Simulation summary

[r2SCAN on HSE06 geometries] zinc-blende GaP in F-43m, Si_Ga-V_Ga complex, charge -1, spin 1/2, about C1 symmetry, nucleus: P with 4 Ga at 2.36 to 2.38 Å, 3.84 Å from the atom with the most spin, the lower in isotropic coupling's size of 2 such (remark: the isotropic part lacks core polarization): isotropic ³¹P hyperfine coupling constant = 44.7 MHz, axial hyperfine parameter b of phosphorus-31 (with A∥ = a + 2b) = 16.9 MHz